## monoclinic La2 Sn2 Zn1 (C2/m)
r2SCAN results
states at Fermi level with spin-orbit coupling: 0.19 per eV per atom

## rhombohedral Cl6 Hg1 Na2 Tl1 (R3)
r2SCAN+rVV10 results
states at Fermi level with spin-orbit coupling: 0.31 per eV per atom

## YRh2Ir3 (P6/mmm)
r2SCAN results
states at Fermi level with spin-orbit coupling: 1.05 per eV per atom
cohesive energy with spin-orbit coupling: 6.02 eV/atom

## SrPdGaSn (R3m)
r2SCAN results
states at Fermi level with spin-orbit coupling: 0.42 per eV per atom

## monoclinic Hf1 N4 Sr2 U1 (P2/m)
r2SCAN results
states at Fermi level with spin-orbit coupling: 0.47 per eV per atom

## hexagonal B2 Np1 Pt6 (P6/mmm)
r2SCAN results
states at Fermi level with spin-orbit coupling: 0.39 per eV per atom

## orthorhombic N5 Sc4 Ta1 (Immm)
r2SCAN results
states at Fermi level with spin-orbit coupling: 0.17 per eV per atom
cohesive energy with spin-orbit coupling: 6.77 eV/atom

## hexagonal N3 Sr3 W1 (P63/m)
r2SCAN results
states at Fermi level with spin-orbit coupling: 0.12 per eV per atom

## tetragonal Fe1 Pd3 Pt4 (I4/mmm)
r2SCAN results
states at Fermi level with spin-orbit coupling: 0.75 per eV per atom

## orthorhombic Al3 Ca1 Pt1 (Pnma)
r2SCAN results
states at Fermi level with spin-orbit coupling: 0.28 per eV per atom
cohesive energy with spin-orbit coupling: 4.36 eV/atom

## tetragonal Mo5 V1 W2 (I4/mmm)
r2SCAN results
states at Fermi level with spin-orbit coupling: 0.47 per eV per atom

## orthorhombic Ca1 Na1 P2 Pt2 (Pmc21)
r2SCAN results
states at Fermi level with spin-orbit coupling: 0.31 per eV per atom
cohesive energy with spin-orbit coupling: 4.34 eV/atom